Calculated properties

CH$_{2}$CHCHCH$_{2}$ adsorbed on the Si-terminated C54 TiSi$_{2}$(111) surface; r2SCAN+rVV10//rev-vdW-DF2 (remark: the same calculation in rev-vdW-DF2 missed its lab check on binding energies); harmonic Gibbs free energy of adsorption at 10 Pa and 200 °C 0.01 eV; harmonic Gibbs free energy of adsorption at 10 Pa and 300 °C 0.29 eV; harmonic Gibbs free energy of adsorption at 10 Pa and 400 °C 0.57 eV
Rh(C2H4)2Cp adsorbed on Rh(211); r2SCAN+rVV10//rev-vdW-DF2 (remark: the same calculation in rev-vdW-DF2 missed its lab check on binding energies; some starts fell apart, so it may be short-lived; the slab's lower magnetic state isn't used); harmonic Gibbs free energy of adsorption at 10 Pa and 200 °C -2.09 eV; harmonic Gibbs free energy of adsorption at 10 Pa and 300 °C -1.78 eV; harmonic Gibbs free energy of adsorption at 10 Pa and 400 °C -1.48 eV
Al(CH$_{2}$CHCH$_{2}$)(C$_{2}$H$_{5}$)$_{2}$ adsorbed on the Al/Rh termination of RhAl(110); optB88-vdW//rev-vdW-DF2 (remark: the same calculation in rev-vdW-DF2 missed its lab check on binding energies); harmonic Gibbs free energy of adsorption at 10 Pa and 200 °C -0.71 eV; harmonic Gibbs free energy of adsorption at 10 Pa and 300 °C -0.39 eV; harmonic Gibbs free energy of adsorption at 10 Pa and 400 °C -0.08 eV
SiH$_{3}$CH$_{3}$ adsorbed on the Si-terminated HfSi(210) surface (b < c < a); r2SCAN+rVV10//rev-vdW-DF2 (remark: the same calculation in rev-vdW-DF2 missed its lab check on binding energies); harmonic Gibbs free energy of adsorption at 10 Pa and 200 °C -0.13 eV; harmonic Gibbs free energy of adsorption at 10 Pa and 300 °C 0.13 eV; harmonic Gibbs free energy of adsorption at 10 Pa and 400 °C 0.37 eV
SiF$_{3}$N(CH$_{3}$)$_{2}$ adsorbed on the (110) facet of Mo$_{3}$Si with Si as the terminating layer; rev-vdW-DF2 (remark: this method missed its lab check on binding energies); harmonic Gibbs free energy of adsorption at 10 Pa and 200 °C 0.73 eV; harmonic Gibbs free energy of adsorption at 10 Pa and 300 °C 0.99 eV; harmonic Gibbs free energy of adsorption at 10 Pa and 400 °C 1.25 eV
SiF$_{4}$(ads) on Si-terminated WSi$_{2}$(112), tetragonal phase; rev-vdW-DF2 (remark: this method missed its lab check on binding energies); harmonic Gibbs free energy of adsorption at 10 Pa and 200 °C 0.86 eV; harmonic Gibbs free energy of adsorption at 10 Pa and 300 °C 1.07 eV; harmonic Gibbs free energy of adsorption at 10 Pa and 400 °C 1.27 eV
CH$_{3}$CCH adsorbed on the (110) facet of Al$_{3}$Ti with Al as the terminating layer; RPBE//rev-vdW-DF2 (remark: the same calculation in rev-vdW-DF2 missed its lab check on binding energies); harmonic Gibbs free energy of adsorption at 10 Pa and 200 °C 0.22 eV; harmonic Gibbs free energy of adsorption at 10 Pa and 300 °C 0.49 eV; harmonic Gibbs free energy of adsorption at 10 Pa and 400 °C 0.76 eV
CH$_{3}$ adsorbed on the (111) facet of CoSi$_{2}$ with Si as the terminating layer; rev-vdW-DF2 (remark: this method missed its lab check on binding energies); harmonic Gibbs free energy of adsorption at 10 Pa and 200 °C -1.10 eV; harmonic Gibbs free energy of adsorption at 10 Pa and 300 °C -0.86 eV; harmonic Gibbs free energy of adsorption at 10 Pa and 400 °C -0.62 eV